## RbLi2ScF6 [R3m]
r²SCAN results
V/N: 15 A^3/atom

## Th3Ir4Si4 [Immm]
r²SCAN results
net magnetic moment μ: 0.0 μ_B/atom